Computed values

We ran LDA+SOC on a two-dimensional crystal of SiSSe (two layers, turned 180°, Se over Se) (remark: doubtful) and found that its E_vac − E_VBM is 6.0 eV. When a sheet of Sb2SeTe2 (two layers, parallel, Se over a deeper Te) is calculated with HSE06@PBE (remark: doubtful), the E_vac − E_VBM is 4.5 eV. We ran hybrid DFT (HSE06) on a two-dimensional crystal of MoS2 (two layers, turned 180°, S over a hollow) and found that its E_vac − E_VBM is 5.9 eV. When a sheet of WO2 (two layers, turned 180°, O over O) is calculated with rev-vdW-DF2, the E_vac − E_VBM is 6.5 eV. We ran DFT (r2SCAN) on a two-dimensional crystal of InTe and found that its E_vac − E_VBM is 5.7 eV. When a two-dimensional crystal of MoSe2 (two layers, turned 180°, Se over a hollow) is calculated with r²SCAN+rVV10, the E_vac − E_VBM is 5.3 eV. We ran PBE+D3(BJ) on a two-dimensional crystal of MoSTe (remark: doubtful) and found that its E_vac − E_VBM is 4.5 eV. When a two-dimensional crystal of Bi2Te2Se (two layers, turned 180°, Te over Te) is calculated with PBE+D3(BJ), the E_vac − E_VBM is 5.2 eV. When a sheet of Zn2PI (two layers, parallel, I over I) is calculated with PBE+D3(BJ) (remark: doubtful), the E_vac − E_VBM is 4.4 eV. We ran vdW-DF-cx on a sheet of WSSe (two layers, parallel, S over a hollow) (remark: doubtful) and found that its E_vac − E_VBM is 4.5 eV. When a two-dimensional crystal of ScSbTe3 (two layers, turned 180°, Te over Sb) is calculated with r²SCAN+D3(BJ) (remark: doubtful), the E_vac − E_VBM is 3.5 eV. When a two-dimensional crystal of InGaSSe (two layers, turned 180°, Se over a hollow) is calculated with HSE06@PBE, the E_vac − E_VBM is 6.3 eV. When a sheet of GaSe (two layers, parallel, Se over Ga) is calculated with HSE06@PBE, the E_vac − E_VBM is 5.9 eV. We ran r²SCAN+rVV10 on a two-dimensional crystal of VPO3 (remark: doubtful: a missing or small moment may come from starting with too little spin, or none) and found that its E_vac − E_VBM is 5.3 eV. We ran DFT-PBE on a two-dimensional crystal of HfSe2 (two layers, turned 180°, Se over Hf) (remark: doubtful) and found that its E_vac − E_VBM is 5.5 eV. We ran DFT (LDA) on a two-dimensional crystal of WTe2 and found that its E_vac − E_VBM is 5.0 eV. We ran DFT (LDA) on a sheet of SnS2 (two layers, turned 180°, S over S) and found that its E_vac − E_VBM is 6.9 eV. We ran PBE+D3(BJ) on a two-dimensional crystal of WS2 and found that its E_vac − E_VBM is 5.7 eV. When a sheet of Bi2Te3 (two layers, parallel, Te over a deeper Te) is calculated with r²SCAN+rVV10, the E_vac − E_VBM is 5.3 eV. We ran r²SCAN+rVV10 on a two-dimensional crystal of CdInAlS4 (two layers, parallel, S over a deeper S) (remark: doubtful) and found that its E_vac − E_VBM is 5.3 eV. We ran hybrid DFT (HSE06) on a two-dimensional crystal of PtSSe (two layers, turned 180°, Se over Se) (remark: doubtful) and found that its E_vac − E_VBM is 6.4 eV. We ran DFT (LDA) on a two-dimensional crystal of PbSe (two layers, parallel, Pb over a hollow) (remark: doubtful) and found that its E_vac − E_VBM is 6.0 eV. We ran r²SCAN+D3(BJ) on a two-dimensional crystal of Sb2SSeTe (two layers, turned 180°, Te over Sb) (remark: doubtful) and found that its E_vac − E_VBM is 5.9 eV. When a sheet of GaS (two layers, turned 180°, S over Ga) is calculated with PBE+D3(BJ), the E_vac − E_VBM is 6.0 eV.